{"compound": "AlGa3S6", "space_group": "P1", "method": "DFT-HSE06", "theoretical band gap [eV]": 3.09}
{"compound": "LaAu5F8", "space_group": "I-4m2", "system": "on the lattice of LaAg5F8", "method": "r2SCAN+rVV10+SOC", "theoretical band gap [eV]": 0.61}
{"compound": "Be2ZnHgS4", "space_group": "P-42m", "system": "+1% biaxial strain in the (001) plane", "method": "DFT-HSE06", "theoretical band gap [eV]": 2.98}
{"compound": "In3Ga5P2As6", "space_group": "R3m", "method": "GAM", "remark": "doubtful: the gap is so narrow that the bands may be crossed or inverted", "theoretical band gap [eV]": 0.11}
{"compound": "BaPb3Ga4O10", "space_group": "P1", "method": "CAM-B3LYP", "theoretical band gap [eV]": 6.50}
{"compound": "Mn3Ga2Al", "space_group": "Cmmm", "system": "+1.5% shear strain between [010] and [001]", "method": "DFT-HSE06", "theoretical band gap [eV]": 0.00}
{"compound": "AgHfNbO5", "space_group": "C2/c", "method": "DFT-HSE06", "theoretical band gap [eV]": 3.82}
{"compound": "SbNbO4", "space_group": "I4_1/a", "method": "PBE0", "theoretical band gap [eV]": 3.55, "expt.": "SbNbO4 (Pna21): band gap = 3.1 eV (powder)"}
{"compound": "thortveitite-type In2Si2O7", "system": "+1% uniaxial strain along [001]", "method": "DD-PBE0", "remark": "doubtful: the step to a band edge, which was taken from another method's bands, may not hold here", "theoretical band gap [eV]": 6.19}
{"compound": "Sn7C", "space_group": "Pm", "system": "+1.8% shear strain between [001] and [010]", "method": "DFT (LDA)", "theoretical band gap [eV]": 0.00}
{"compound": "Ge2Bi2S2Te3", "space_group": "R3m", "method": "HISS+SOC", "remark": "doubtful: the gap is so narrow that the bands may be crossed or inverted", "theoretical band gap [eV]": 0.07}
{"compound": "CsRb2TlCl6", "space_group": "R3", "method": "DFT-PBEsol", "theoretical band gap [eV]": 2.66}
{"compound": "Zr2BS MAX phase", "method": "DFT-HSE06", "theoretical band gap [eV]": 0.00}
{"compound": "Ga3GeCN3", "space_group": "Pm", "system": "at 3 GPa", "method": "DFT-HSE06", "theoretical band gap [eV]": 3.35}
{"compound": "B2 TiCo", "system": "+3% biaxial strain in the (110) plane, other dimensions held", "method": "DFT-HSE06", "remark": "doubtful", "theoretical band gap [eV]": 0.00, "expt.": "unstrained TiCo (Pm-3m): band gap = 0 eV (a metal, no gap)"}
{"compound": "Ca2PtO4", "space_group": "Cmmm", "method": "DFT-HSE06", "theoretical band gap [eV]": 3.10}
{"compound": "Ag2HgGeSe3Te", "space_group": "Cm", "method": "DFT-HSE06", "theoretical band gap [eV]": 0.39}
{"compound": "Ca3MgO", "space_group": "Pm-3m", "method": "DFT-r2SCAN", "theoretical band gap [eV]": 0.00}
{"compound": "Pb3ZnSe2Te2", "space_group": "R3m", "method": "rev-vdW-DF2", "remark": "doubtful: the gap is so narrow that the bands may be crossed or inverted", "theoretical band gap [eV]": 0.08}
{"compound": "Ga2AlP2As", "space_group": "Imm2", "system": "+2% biaxial strain in the (010) plane", "method": "DFT-HSE06", "theoretical band gap [eV]": 2.12}
{"compound": "Cu4SO3", "space_group": "I-42m", "method": "DFT-HSE06", "theoretical band gap [eV]": 0.00}
{"compound": "ZrNbSe2Te2", "space_group": "P2/m", "method": "HSE12", "theoretical band gap [eV]": 0.00}
{"compound": "Co2Al3", "space_group": "I4/mmm", "method": "rev-vdW-DF2", "theoretical band gap [eV]": 0.00}
{"compound": "Hf3S2Se3Te", "space_group": "P3m1", "method": "HSE12s+SOC", "theoretical band gap [eV]": 0.00}